IrTa2 [I4/mmm, no. 139] / r2SCAN+D3(BJ)+SOC / density of states within about 0.2 eV of the Fermi level 0.787 states/eV per atom / mean Fermi velocity 5.222 10⁵ m/s
Ba2Cu [Amm2] / hybrid DFT (HSE06) / density of states within about 0.2 eV of the Fermi level 0.734 states/eV per atom / mean Fermi velocity 4.259 10⁵ m/s
La3NAs2 [Immm] / DFT (LDA) / density of states within about 0.2 eV of the Fermi level 0.177 states/eV per atom
AgCu2Mg [P4/mmm, no. 123], on the lattice of MgRhCu2 / TM / density of states within about 0.2 eV of the Fermi level 0.295 states/eV per atom / mean Fermi velocity 9.917 10⁵ m/s
AuGaSrZn2 [Imm2, no. 44] / hybrid DFT (HSE06) / density of states within about 0.2 eV of the Fermi level 0.425 states/eV per atom
PtTe2 [P-3m1], -0.5% uniaxial strain along [11-20] / PBEsol+SOC / density of states within about 0.2 eV of the Fermi level 0.446 states/eV per atom / mean Fermi velocity 4.993 10⁵ m/s
N2SSc3 [Immm, no. 71] / SOGGA11 / density of states within about 0.2 eV of the Fermi level 0.228 states/eV per atom
PdRh [I41/amd, no. 141] / r2SCAN+D3(BJ) / density of states within about 0.2 eV of the Fermi level 1.605 states/eV per atom / mean Fermi velocity 3.187 10⁵ m/s